{"compound": "C", "space_group": "Fd-3m", "system": "interstitial C next to interstitial C, charge 0, C1 symmetry", "method": "DFT (r2SCAN)", "remark": "the defect has a further local mode, which wasn't calculated", "shortest C–C bond length at the defect [angstrom]": 1.284, "4th-shortest C-C bond length at the defect [angstrom]": 1.377, "net μ_spin [μB]": 0}
{"compound": "3C-SiC", "space_group": "F-43m, cubic", "system": "interstitial carbon, 3C, q = +2, D2d", "method": "RPBE at r2SCAN's lattice", "carbon–carbon bond distance in the defect centre [angstrom]": 1.276}
{"compound": "2H-WS2", "space_group": "P63/mmc, hexagonal", "system": "complex formed by carbon at the sulfur position and carbon at the sulfur position, D3h-symmetric center with q = 0, 2H host with measured lattice constants", "method": "DFT (r2SCAN)", "carbon–carbon bond distance in the defect centre [angstrom]": 1.769, "net μ_spin [μB]": 0}